DFT results

Formula & Space group & Functional & E_form [eV per atom] \\
\hline
CaPbN2 & No. 166 & r2SCAN+rVV10 & -0.21 \\
MgIr2PtGaGe & Pnma & r²SCAN & -0.43 \\
Heusler Co2HfAl & - & r²SCAN & -0.55 \\
Mg23ON15H & No. 1 & r2SCANh & -0.95 \\